Calculated properties

When Ga2La (No. 191) (in the YGa2 lattice) is calculated with GGA-PBE, the density of states within about 0.2 eV of the Fermi level is 0.626 states/eV per atom and the mean Fermi velocity is 4.183 10⁵ m/s.